crystal & system & theory & remark & highest occupied level relative to that of the polar Pca2_1 phase, aligned at the anions [eV] & CBO with respect to the polar Pca21 phase, aligned at the anions [eV] \\
\hline
P42/nmc-phase Hf$_{0.5}$Zr$_{0.5}$O$_{2}$ whose cation sites are 18.8% La and whose O sites are 4.69% vacant, the vacancies compensating the dopant & fully relaxed, single Hf$_{13}$Zr$_{13}$La$_{6}$O$_{61}$ SQS & HSE06 on r²SCAN+rVV10 geometries & not checked against measurements; the polar phase is strongly distorted; the tetragonal cell is distorted, and is tetragonal only on average; nearer to cubic than to tetragonal & 0.16 & 0.12 \\
6.25 cat.% Al-doped tetragonal (P42/nmc) HfO$_{2}$ with charge-compensating vacancies on 1.56% of the oxygen sites and the dopants filling consecutive cation planes perpendicular to the c axis of the polar phase & Hf$_{30}$Al$_{2}$O$_{63}$ supercell, cell shape and volume relaxed to zero stress & HSE06 on r²SCAN+rVV10 geometries & not checked against measurements; the tetragonal cell is distorted, and is tetragonal only on average & -0.03 & 0.08 \\
non-polar orthorhombic (Pbcn) HfO2 with Al on 12.5% of the cation sites and F on 6.25% of the anion sites & stress-free, one quasi-random Hf28Al4O60F4 cell & HSE06 on r²SCAN+rVV10 geometries & not checked against measurements; a more distorted form of the stress-free polar phase is lower & -0.26 & 0.05 \\
Gd,Ti-codoped t-ZrO$_{2}$ (P42/nmc) with 6.25% Gd and 3.12% Ti on the cation sublattice and 1.56% of O sites vacant for charge compensation & fully relaxed, single Zr$_{29}$Gd$_{2}$TiO$_{63}$ SQS & HSE06 on r²SCAN+rVV10 geometries & not checked against measurements; 4f levels left out & -0.14 & 0.79 \\
antipolar o-ZrO$_{2}$ (Pbca) with 9.38% Ca cation substitution compensated by 4.69% vacancies on the O sublattice & fully relaxed, single Zr$_{29}$Ca$_{3}$O$_{61}$ SQS & HSE06 on r²SCAN+rVV10 geometries & not checked against measurements; the polar phase is strongly distorted & -0.13 & 0.14 \\
monoclinic P21/c ZrO$_{2}$ doped with 3.12% Sn on the cation sites & fully relaxed, single Zr$_{31}$SnO$_{64}$ SQS & HSE06 on r²SCAN+rVV10 geometries & not checked against measurements & 0.01 & -0.21 \\
antipolar orthorhombic (Pbca) HfO2 with Ce on 12.5% of the cation sites, with the dopants filling adjacent cation planes in turn, normal to the polar phase's a axis & stress-free, Hf28Ce4O64 cell & HSE06 on r²SCAN+rVV10 geometries & not checked against measurements & -0.07 & -0.03 \\
HfO$_{2}$ in the tetragonal P42/nmc phase with 12.5% lanthanum and 12.5% tantalum substitution on the cation sublattice & fully relaxed, single Hf$_{24}$La$_{4}$Ta$_{4}$O$_{64}$ SQS & HSE06 on r²SCAN+rVV10 geometries & not checked against measurements; the polar phase is strongly distorted; the tetragonal cell is distorted, and is tetragonal only on average & -0.09 & -0.04 \\
tetragonal (P42/nmc) Hf0.5Zr0.5O2 with La on 6.25% of the cation sites, Ga on 6.25% of the cation sites and compensating vacancies on 3.12% of the O sites & stress-free, one quasi-random Hf14Zr14La2Ga2O62 cell & HSE06 on r²SCAN+rVV10 geometries & not checked against measurements & 0.00 & 0.55 \\
P42/nmc-phase Hf$_{0.5}$Zr$_{0.5}$O$_{2}$ with 6.25% Al cation substitution, charge-compensated by vacancies on 1.56% of O sites, plus uncompensated vacancies on another 3.12% of O sites & fully relaxed, single Hf$_{15}$Zr$_{15}$Al$_{2}$O$_{61}$ SQS & HSE06 on r²SCAN+rVV10 geometries & not checked against measurements & 0.36 & 0.19 \\
antipolar o-HfO$_{2}$ (Pbca) with 18.8% Sb cation substitution compensated by 4.69% vacancies on the O sublattice & fully relaxed, single Hf$_{26}$Sb$_{6}$O$_{61}$ SQS & HSE06 on r²SCAN+rVV10 geometries & not checked against measurements; a more distorted form of the stress-free antipolar phase is lower & 0.27 & -0.19 \\
Pbcn HfO$_{2}$ with Si on 6.25% of cation sites and uncompensated O vacancies on 1.56% of O sites & fully relaxed, single Hf$_{30}$Si$_{2}$O$_{63}$ SQS & HSE06 on r²SCAN+rVV10 geometries & not checked against measurements & -0.56 & -0.29 \\
monoclinic (P21/c) Hf0.5Zr0.5O2 with Be on 9.38% of the cation sites and compensating vacancies on 4.69% of the O sites & stress-free, one quasi-random Zr15Hf14Be3O61 cell & HSE06 on r²SCAN+rVV10 geometries & not checked against measurements & 0.08 & -0.26 \\
HfO$_{2}$, tetragonal, S.G. P42/nmc, 12.5% of cation sites occupied by Ti & fully relaxed, single Hf$_{28}$Ti$_{4}$O$_{64}$ SQS & HSE06 on r²SCAN+rVV10 geometries & not checked against measurements; the tetragonal cell is distorted, and is tetragonal only on average & -0.14 & 0.18 \\
monoclinic (P21/c) HfO2 with Al on 12.5% of the cation sites and compensating vacancies on 3.12% of the O sites, with the dopants filling adjacent cation planes in turn, normal to the polar phase's a axis & stress-free, Hf28Al4O62 cell & HSE06 on r²SCAN+rVV10 geometries & not checked against measurements & 0.12 & -0.05 \\
monoclinic ZrO$_{2}$, space group P21/c, doped with cadmium (3.12% of cation sites) and containing 1.56% compensating oxygen vacancies & fully relaxed, single Zr$_{31}$CdO$_{63}$ SQS & HSE06 on r²SCAN+rVV10 geometries & not checked against measurements & -0.09 & 0.30 \\
titanium-doped Hf$_{0.5}$Zr$_{0.5}$O$_{2}$, antipolar orthorhombic phase (Pbca), dopant concentration 9.38% of cation sites & fully relaxed, single Zr$_{15}$Hf$_{14}$Ti$_{3}$O$_{64}$ SQS & HSE06 on r²SCAN+rVV10 geometries & not checked against measurements & -0.10 & -0.17 \\
antipolar orthorhombic (Pbca) HfO2 with Si on 3.12% of the cation sites and uncompensated vacancies on 1.56% of the O sites & stress-free, one quasi-random Hf31SiO63 cell & HSE06 on r²SCAN+rVV10 geometries & not checked against measurements & -1.25 & -0.38 \\
P42/nmc-phase HfO$_{2}$ whose cation sites are 3.12% Mg and whose O sites are 1.56% vacant, the vacancies compensating the dopant & fully relaxed, single Hf$_{31}$MgO$_{63}$ SQS & HSE06 on r²SCAN+rVV10 geometries & not checked against measurements & -0.08 & 0.58 \\
antipolar o-HfO$_{2}$ (Pbca) with 9.38% Pb cation substitution compensated by 4.69% vacancies on the O sublattice & fully relaxed, single Hf$_{29}$Pb$_{3}$O$_{61}$ SQS & HSE06 on r²SCAN+rVV10 geometries & not checked against measurements & 0.31 & 0.08 \\
tetragonal (P42/nmc) ZrO2 with La on 3.12% of the cation sites and Ta on 3.12% of the cation sites & stress-free, one quasi-random Zr30LaTaO64 cell & HSE06 on r²SCAN+rVV10 geometries & not checked against measurements & -0.14 & 0.15 \\
antipolar o-ZrO$_{2}$ (Pbca) with 6.25% Y cation substitution compensated by 1.56% vacancies on the O sublattice & fully relaxed, single Zr$_{30}$Y$_{2}$O$_{63}$ SQS & HSE06 on r²SCAN+rVV10 geometries & not checked against measurements & -0.10 & -0.01 \\
tetragonal (P42/nmc) HfO2 with Al on 18.8% of the cation sites and compensating vacancies on 4.69% of the O sites & stress-free, one quasi-random Hf26Al6O61 cell & HSE06 on r²SCAN+rVV10 geometries & not checked against measurements; the polar phase is strongly distorted; the tetragonal cell is distorted, and is tetragonal only on average & -0.04 & 0.10 \\
monoclinic (P21/c) HfO2 with Al on 12.5% of the cation sites and Nb on 12.5% of the cation sites & stress-free, one quasi-random Hf24Al4Nb4O64 cell & HSE06 on r²SCAN+rVV10 geometries & not checked against measurements & 0.05 & -0.19 \\